Compound  Space group  Theory  Remark  Highest zone-center phonon [cm-1]
cubic LiCu2Si  Fm-3m  GGA-PBEsol  without LO-TO splitting  447